Within r2SCAN+U, La2CoPdO6 [R-3] is found to have an incompressibility of 168 GPa.